Computed values

[ωB97M-V//ωB97X-D3(BJ)] dissociative ionization of gas-phase MoF₃Cl₃ by electron impact to give MoF₃Cl₂⁺ + Cl + 2e⁻ (remark: not checked against measurements): thermochemical threshold at 0 K = 11.08 eV
[CCSD(T)//ωB97X-D3(BJ)] gas-phase dissociative ionization e⁻ + RhMeF2 → RhF2⁺ + CH3 + 2 e⁻ (remark: not checked against measurements): thermochemical threshold at 0 K = 12.72 eV
[B2GP-PLYP-D3(BJ)//ωB97X-D3(BJ)] gas-phase ion-pair formation e⁻ + Ga(C5Me5)Me → GaMe⁺ + C5Me5⁻ + e⁻ (remark: not checked against measurements): thermochemical threshold at 0 K = 7.68 eV
[r²SCAN-D4//ωB97X-D3(BJ)] the gas-phase dissociative ionization e⁻ + SiMe2(NCO) → SiMe2 + NCO⁺ + 2 e⁻ (remark: not checked against measurements): thermochemical threshold at 0 K = 16.03 eV
[B2GP-PLYP-D3(BJ)//ωB97X-D3(BJ)] gas-phase ion-pair formation e⁻ + GeH(OMe)2 → GeH(OMe)⁻ + OCH3⁺ (rearranged) + e⁻ (remark: not checked against measurements): thermochemical threshold at 0 K = 8.81 eV
[B2GP-PLYP-D3(BJ)//ωB97X-D3(BJ)] gas-phase dipolar dissociation e⁻ + AuBr → Au⁺ + Br⁻ + e⁻ (remark: not checked against measurements): thermochemical threshold at 0 K = 8.55 eV
[B2GP-PLYP-D3(BJ)//ωB97X-D3(BJ)] gas-phase dissociative electron attachment e⁻ + CoCp(C2H4)2 → Co(C2H4)2 + Cp⁻ (remark: not checked against measurements; the double hybrid and the other functionals disagree): thermochemical threshold at 0 K = 2.94 eV
[PBE0-D3(BJ)//ωB97X-D3(BJ)] gas-phase DEA reaction Nb(O)H₂ + e⁻ → NbH₂⁻ + O (remark: not checked against measurements): thermochemical threshold at 0 K = 6.49 eV
[CCSD(T)//ωB97X-D3(BJ)] dissociative electron ionisation of an isolated SnF₂(NH₂) molecule into SnF₂⁺, neutral NH₂ and 2 outgoing electrons (remark: not checked against measurements): thermochemical threshold at 0 K = 12.16 eV
[PBE0-D3(BJ)//ωB97X-D3(BJ)] gas-phase dissociative electron attachment e⁻ + GaCl2(OMe) → GaCl(OMe) + Cl⁻ (remark: not checked against measurements): thermochemical threshold at 0 K = 0.61 eV
[ωB97M-V//ωB97X-D3(BJ)] the gas-phase dissociative ionization e⁻ + SeH(SiH3) → Se(SiH3)⁺ + H + 2 e⁻ (remark: not checked against measurements): thermochemical threshold at 0 K = 12.30 eV
[PBE0-D3(BJ)//ωB97X-D3(BJ)] gas-phase dissociative ionization e⁻ + SiH3(NMe2) → SiH3⁺ + NMe2 + 2 e⁻ (remark: not checked against measurements): thermochemical threshold at 0 K = 11.82 eV
[r²SCAN-D4//ωB97X-D3(BJ)] electron-induced dipolar dissociation of gaseous TiF₂(NH₂) into TiF₂⁺ and NH₂⁻ (remark: not checked against measurements): thermochemical threshold at 0 K = 11.44 eV
[B2GP-PLYP-D3(BJ)//ωB97X-D3(BJ)] the gas-phase dissociative electron attachment e⁻ + CHClBrI → CHClBr⁻ + I (remark: not checked against measurements): thermochemical threshold at 0 K = 0.43 eV
[ωB97M-V//ωB97X-D3(BJ)] TaF₄(OH₂) + F⁺ + 2e⁻ channel in the electron ionization of gas-phase TaF₅(OH₂) (remark: not checked against measurements): thermochemical threshold at 0 K = 23.65 eV
[PBE0-D3(BJ)//ωB97X-D3(BJ)] the gas-phase dissociative electron attachment e⁻ + SMe → H2CS⁻ + H, parent molecule: methanethiyl radical (remark: not checked against measurements): thermochemical threshold at 0 K = 1.67 eV
[B2GP-PLYP-D3(BJ)//ωB97X-D3(BJ)] dissociative electron ionisation of an isolated W(CO)₂(PH₃) molecule into W(CO)₂⁺, neutral PH₃ and 2 outgoing electrons (remark: not checked against measurements; a ground state's spin is unsure): thermochemical threshold at 0 K = 9.80 eV
[r²SCAN-D4//ωB97X-D3(BJ)] the gas-phase ion-pair formation e⁻ + SnF(OH)3 → SnF(OH)2⁺ + OH⁻ + e⁻ (remark: not checked against measurements): thermochemical threshold at 0 K = 10.66 eV
[PBE0-D3(BJ)//ωB97X-D3(BJ)] the gas-phase ion-pair formation e⁻ + SiMe2Ph → SiMePh⁺ + CH3⁻ + e⁻ (remark: not checked against measurements): thermochemical threshold at 0 K = 10.08 eV
[PBE0-D3(BJ)//ωB97X-D3(BJ)] gas-phase ion-pair formation e⁻ + Hf(NMe2)(OEt) → Hf(NMe2)⁺ + OEt⁻ + e⁻ (remark: not checked against measurements): thermochemical threshold at 0 K = 9.39 eV
[B2GP-PLYP-D3(BJ)//ωB97X-D3(BJ)] the gas-phase dissociative electron attachment e⁻ + [AlF3]2 → AlF3⁻ + AlF3 (remark: not checked against measurements): thermochemical threshold at 0 K = 1.18 eV
[B2GP-PLYP-D3(BJ)//ωB97X-D3(BJ)] OH⁺ + AlH₂ + 2e⁻ fragmentation channel of gas-phase AlH₂(OH) under electron impact (remark: not checked against measurements): thermochemical threshold at 0 K = 18.46 eV
[r²SCAN-D4//ωB97X-D3(BJ)] breakup of a free S(OH) molecule into atomic sulfur and OH⁻ on electron capture (remark: not checked against measurements): thermochemical threshold at 0 K = 1.70 eV
[B2GP-PLYP-D3(BJ)//ωB97X-D3(BJ)] dissociative electron ionisation of an isolated Zr(NH₂)₄ molecule into Zr(NH₂)₃⁺, neutral NH₂ and 2 outgoing electrons (remark: not checked against measurements): thermochemical threshold at 0 K = 9.99 eV